Niobium-site hafnium (HfNb) in tetragonal Al11NbTi4 (space group P4mm, no. 99) (1 in every 4 substituted) was studied in r2SCAN+D3(BJ), where its substitution energy equals 0.3 eV.

Within HSE06, tantalum-site rhenium (ReTa) in tetragonal MoNTa (space group P4/nmm, no. 129) (1 in every 8 substituted) is found to have a substitution energy of 3.5 eV.

Within r2SCAN, arsenic-site bismuth (BiAs) in tetragonal AsCaPPd2 (space group I4mm, no. 107) (1 in every 9 substituted) is found to have a substitution energy of 1.2 eV.

Within r2SCAN+D3(BJ), As substituting for P (site 2 of 5) in SbP5 (space group Cm) (1 in 30) is found to have a substitution energy of 0.0 eV.

Mg substituting for Ti (site 2 of 4) in Ti9NbZn2 (space group P4/mmm) (1 in 18) was studied in SG4 (remark: doubtful: it includes the strain energy of another functional's geometry), where its substitution energy equals 0.6 eV.

Aluminum-site lead (PbAl) (site 4 of 4) in trigonal Al2AsBP2 (space group P3m1, no. 156) (1 in every 16 substituted) was studied in r2SCAN+rVV10, where its substitution energy equals 3.1 eV.

Zn substituting for Mo (site 1 of 2) in MoN (space group P63/mmc) (1 in 16) was studied in r2SCAN, where its substitution energy equals 1.3 eV.

Sulfur-site phosphorus (PS) in monoclinic S2Sn (space group C2/m, no. 12) (1 in every 24 substituted) was studied in r2SCAN+rVV10 (remark: doubtful: it includes the strain energy of another functional's geometry), where its substitution energy equals 1.9 eV.

Within HSE06, tin-site gallium (GaSn) in tetragonal AlMgSn2Sr (space group I-4m2, no. 119) (1 in every 10 substituted) is found to have a substitution energy of 0.0 eV.

Within r2SCAN+SOC, titanium-site scandium (ScTi) in monoclinic HfMoSi6Ti (space group P2, no. 3) (1 in every 4 substituted) (remark: doubtful: it includes the strain energy of another functional's geometry) is found to have a substitution energy of 0.7 eV.

Titanium-site hafnium (HfTi) in tetragonal TeTi2 (space group I4/mmm, no. 139) (1 in every 18 substituted) was studied in PBEsol, where its substitution energy equals 0.4 eV.

Within PBEsol, Ga substituting for Si (site 3 of 6) in PtSi3P2 (space group P1) (1 in 24) is found to have a substitution energy of 0.6 eV.

Within MACE-MPA-0 (machine-learned potential), aluminum-site cadmium (CdAl) (4-fold site) in orthorhombic AlSr (space group Cmcm, no. 63) (1 in every 16 substituted) is found to have a substitution energy of -0.1 eV.

Within r2SCAN, La substituting for Y in Y3AlO (space group Pm-3m) (1 in 24) is found to have a substitution energy of 0.2 eV.

Within optB88-vdW, aluminum-site indium (InAl) in tetragonal Al4GaRhSc (space group P4/mmm, no. 123) (1 in every 16 substituted) (remark: doubtful: it includes the strain energy of another functional's geometry) is found to have a substitution energy of 0.8 eV.

Within HSE06, molybdenum-site tungsten (WMo) in tetragonal MoPdTi2 (space group P4/mmm, no. 123) (1 in every 8 substituted) is found to have a substitution energy of 0.4 eV.

Within BEEF-vdW, Li substituting for Ga in Mg14InGa (space group P4/mmm) (1 in 4) (remark: doubtful: it includes the strain energy of another functional's geometry) is found to have a substitution energy of 0.3 eV.

Indium-site aluminum (AlIn) (site 1 of 3) in hexagonal In2Pt3 (space group P6_3/mmc, no. 194) (1 in every 16 substituted) was studied in r2SCAN, where its substitution energy equals -0.8 eV.

Within r2SCAN+D3(BJ)-ATM, lanthanum-site zirconium (ZrLa) in orthorhombic LaO2 (space group Immm, no. 71) (1 in every 10 substituted) is found to have a substitution energy of 1.0 eV.

Se substituting for Sb (next to 4 Ga) in GaAlAsSb (space group P3m1) (1 in 9) was studied in r2SCAN (remark: doubtful), where its substitution energy equals 0.0 eV.

Sr substituting for Zr in 1T-ZrTe2 (space group P-3m1) (1 in 9) was studied in vdW-DF-cx (remark: doubtful: it includes the strain energy of another functional's geometry), where its substitution energy equals 0.8 eV.

Aluminum-site tin (SnAl) (8-fold site) in tetragonal Al4ScY3 (space group P4/mmm, no. 123) (1 in every 16 substituted) was studied in PBEsol, where its substitution energy equals -0.4 eV.

Tellurium-site iodine (ITe) (6-fold site) in monoclinic Sb8Te3 (space group C2/m, no. 12) (1 in every 9 substituted) was studied in rVV10, where its substitution energy equals -0.3 eV.

Within HSE06, lead-site scandium (ScPb) in trigonal Ga3Ge2O14Pb3Sb (space group P321, no. 150) (1 in every 6 substituted) (remark: doubtful: it includes the strain energy of another functional's geometry) is found to have a substitution energy of -3.3 eV.

Within PET-OMat-S (machine-learned potential), vanadium-site tungsten (W_V) (14-fold site) in rhombohedral Fe3Ru3V2 (space group R3m, no. 160) (1 in every 8 substituted) is found to have a substitution energy of 0.7 eV.

Within WC, platinum-site palladium (PdPt) (next to 4 Pt and 8 Ti) in orthorhombic Pt3Ti5 (space group Cmmm, no. 65) (1 in every 12 substituted) (remark: doubtful: it includes the strain energy of another functional's geometry) is found to have a substitution energy of 0.7 eV.

Within r2SCAN+D3(BJ)-ATM, aluminum-site germanium (GeAl) in orthorhombic Al2SrTe4 (space group Cccm, no. 66) (1 in every 8 substituted) (remark: doubtful: it includes the strain energy of another functional's geometry) is found to have a substitution energy of 1.8 eV.

Tantalum-site molybdenum (MoTa) in cubic IrRuScTa (space group F-43m, no. 216) (1 in every 8 substituted) was studied in rMS-RPBEl (remark: doubtful: it includes the strain energy of another functional's geometry), where its substitution energy equals 1.4 eV.

Selenium-site chlorine (Cl_Se) (next to 1 Pt and 2 Sn) in monoclinic PtSe8Sn2V (space group P2/m, no. 10) (1 in every 16 substituted) was studied in rVV10, where its substitution energy equals -1.1 eV.

Within OFR2, calcium-site iridium (Ir_Ca) in monoclinic CaO5V2 (space group P2_1/m, no. 11) (1 in every 4 substituted) (remark: doubtful: it includes the strain energy of another functional's geometry) is found to have a substitution energy of 8.0 eV.

Within PET-MAD-S 1.6 (machine-learned potential), tin-site bismuth (BiSn) (site 1 of 2) in a sheet of Se4Sn3 (1 in every 12 substituted) is found to have a substitution energy of -0.1 eV.

Manganese-site iron (FeMn) in cubic Cu3EuMn4O12 (space group Im-3, no. 204) (1 in every 8 substituted) was studied in PBEsol (remark: not the ground state), where its substitution energy equals 1.4 eV.